Calculated properties

crystal  symmetry  functional  result
Mn2Co4GeSi (112)  No. 123  r²SCAN  work function 4.7 eV
Fe7Al4Ge6  No. 229  r²SCAN  largest atomic moment 2.02 μB; magnetisation 0.49 T; size of the spin polarisation at Fermi level 72 %